Simulation summary

* Pt(CH3)2···HCl precursor complex on the gas-phase oxidative-addition pathway to PtH(CH3)2Cl, singlet state: r2SCAN-D4//ωB97X-D3(BJ) (remark: not checked against measurements) enthalpy relative to the separated reactants at 298 K -33.7 kJ/mol
* layered hexagonal (held flat) Al0.83Sc0.17N with Y on 16.7% of the cation sites, stress-free, one quasi-random Al32Sc8Y8N48 cell: r2SCAN+rVV10 mean net Bader charge of Al 2.50 e, mean net Bader charge of Y 1.96 e, mean net Bader charge of Sc 1.89 e, mean net Bader charge of N -2.31 e